Computed values

crystal  symmetry  system  functional  remark  result
Cl_i in a-In-Ga-Zn-O (In:Ga:Zn = 2:1:1)  -  mean over sites, E_F = E_CBM, vs. ½Cl2  HSE06  a learned potential made the glass; not checked against measurements  E^f (q = -1) -0.83 eV
HfSiO4  I41/amd  Ti_i defect  HSE06  a lower state may be missing; less sure for a partly filled d or f shell; the host's gap may be too narrow; this method missed its lab check  trap level E_t − E_v (+/−) 5.49 eV; trap depth E_c − E_t (+/−) 1.75 eV; trap level E_t − E_v (−/2−) 5.84 eV; trap depth E_c − E_t (−/2−) 1.41 eV
Pd2Si  P-62m  solute K atoms, element-rich limits at μ_i = μ_i(pure element) or where a vacancy formation energy reaches zero, other compounds neglected  optB86b-vdW on r²SCAN geometries  the same calculation in r2SCAN missed its lab check; this route is in doubt  equilibrium activation energy Q for diffusion via Pd vacancies in the Pd-rich limit, measured from its lowest-energy site 3.43 eV; equilibrium activation energy for diffusion by the Pd vacancy mechanism, relative to its most stable site (Si-rich limit) 1.38 eV
hydrogen-terminated silicon (100)-(2×1) with one hydrogen atom at each end of every dimer  -  band of the symmetric N-C stretch of CH3 bonded to N (2 modes per cell) at the reacting site after the step Si-H* + HfCp(NMe2)3 → Si-Hf(C5H5)(NMe2)2* + HNMe2, lateral cell size 1.2 nm²  r²SCAN+rVV10  not checked against measurements; the product may have lower forms  IR intensity per cell from the dynamic dipole normal to the surface 4.9 km/mol
bare (0001) face of alpha-phase Al2O3  -  reaction AlCl3(N2H4)* + N2H4(g) → AlCl3(N2H4)2* at a top Al atom (originally bonded to 3 O), lateral cell area of 1.37 nm²  ωB97M-V//r²SCAN+rVV10  not checked against measurements; a state may be metastable  ligand uptake energy (negative = exothermic) -2.20 eV
the aqueous equilibrium [Ru(NO3)2(H2O)4]⁺ ⇌ [Ru(NO3)2(OH)(H2O)3] + H⁺  -  ligand, in any protonation state: nitrate  PBE0-D3(BJ)/SMD//B3LYP-D4 with no outer waters and a literature proton hydration energy  the same calculation in ωB97M-V/SMD missed its lab check; the method's mean absolute error on like measurements is 4.1 log units  pK_a at 25 °C -1.1
Si3H8* → SiH3SiH2SiH2* + H* on Cl-precovered Ni/Si-terminated NiSi(111) (6.9 Cl/nm²)  -  simulation cell of 1.16 nm² in the surface plane  harmonic transition-state theory on rev-vdW-DF2  this method missed its lab check on clean surfaces' barriers; an adsorbed state may be short-lived  log10(k_f/s⁻¹) at 200 °C 10.2; log10(k_f/s⁻¹) at 300 °C 10.7; log10(k_f/s⁻¹) at 400 °C 11.0
5-layer stack of H-MoTe2 in AbA BcB CaC BcB AbA stacking  -  stacking written from the bottom layer up, anion sites capitalized  HSE06 on r²SCAN+rVV10 geometries  not checked against measurements  conduction band minimum at 0.60 of the way along Γ–K relative to the top vacuum level -3.740 eV; fraction of the CBM state localized on layer 1 from the bottom 14 %; fraction of the CBM state localized on layer 2 from the bottom 25 %; fraction of the CBM state localized on layer 3 from the bottom 23 %; fraction of the CBM state localized on layer 4 from the bottom 25 %; fraction of the CBM state localized on layer 5 from the bottom 14 %
antiparallel bilayer of CdI2-type ZnBr2 on SnSe2 sliding from AbC AcB to AbC BaC stacking  -  bottom-up stacking notation, uppercase anions, strained into a commensurate 1×1 cell  LDA  not checked against measurements; the LDA lacks long-range dispersion  E_b (AbC AcB stacking) 8.92 meV/Å²
wurtzite GaN with 8.33% Ca and 4.17% Nb on the cation sublattice  -  zero external stress, random alloy modelled by one Ga42Ca4Nb2N48 SQS, no domain walls  PBEsol  not checked against measurements  stiffness tensor element c11 290 GPa; stiffness tensor element c12 123 GPa; stiffness tensor element c13 104 GPa; stiffness tensor element c33 295 GPa; stiffness tensor element c44 77 GPa
dissociation of adsorbed CH3CH2I into adsorbed CH2CH2I and H on Cl-precovered Mo(110) (8.9 Cl atoms per nm²)  -  simulation cell of 1.12 nm² in the surface plane  harmonic transition-state theory on RPBE//rev-vdW-DF2  the layer rearranges into a higher form than its reference, and a lower one may exist; the barrier may be too high, as the path starts above the reactants' lowest state  log10 k_b (s⁻¹ per site, unit coverages) at 300 °C 11.0
a-InGaO (In:Ga = 2:1)  -  O atom (neighbours Ga at 1.93 Å (which has 5 O), In at 2.08 Å (5 O), Ga at 2.21 Å (4 O), In at 2.40 Å (6 O); 3.01 Å from the defect) at interstitial H (charge -1; as H on metal; nearest metals Ga at 1.6 Å, In at 2.1 Å, Ga at 3.0 Å, Ga at 3.1 Å and Ga at 3.4 Å)  r2SCAN  not checked against measurements; a learned potential made the glass; usually not the lowest form at this charge; without the cell's charged background, about 0.2 eV higher per unit of positive charge; with the core hole its sign may differ  initial-state ΔBE(O 1s) vs. the O mean in the defect-free film -0.31 eV; initial-state O 1s core-level binding energy shift relative to the same atom in the defect-free structure -0.24 eV
Ta diffusion along the symmetric tilt grain boundary of hcp Ru with boundary plane (20-21) and tilt axis [1-210]  -  -  r2SCAN  this method missed its lab check  Q ∥ [1-210] (incl. any defect formation) 3.40 eV; Q ∥ [10-1-4] (incl. any defect formation) 4.59 eV; activation energy difference relative to bulk diffusion, along the easiest direction -1.69 eV; lowest grain-boundary diffusion activation energy relative to bulk, including the segregation energy -2.23 eV
NiSi2  Fm-3m  Fe_Si defect  r2SCAN  -  Bader charge on Fe 0.42 e; Fe site moment, m(Fe) 2.69 Bohr magnetons; trace of the relaxation volume tensor -3.8 Å³; shortest iron-nickel distance 2.47 angstrom; shortest iron-silicon distance 2.59 angstrom
bare GaN(10-10)  -  ordered monolayer of the phosphonic acid C6H6F9O3P (R-PO(OH)2 → RPO3H* + H*, R = 1H,1H,2H,2H-perfluorohexyl, H* on a surface anion), 2.43 molecules per nm², 2 per cell  r²SCAN+rVV10 on rev-vdW-DF2 geometries  this kind of calculation missed its lab check; such changes were mostly too negative; protons moved, so the layer isn't quite the equation's product  work function shift ΔΦ on coating (vacuum-level step, excluding band bending) 1.26 eV
cubic Y2O3  Ia-3  Cu_Y defect, charge +2, spin 1, on the Y site with 6 O at a mean 2.28 Å, about C1 symmetry, nucleus: O with 3 Y at 2.30 to 2.36 Å, with the most spin, mean of 2 alike  HSE06  a lower, rearranged state exists  p-orbital spin population in the atom's PAW sphere 0.682 electrons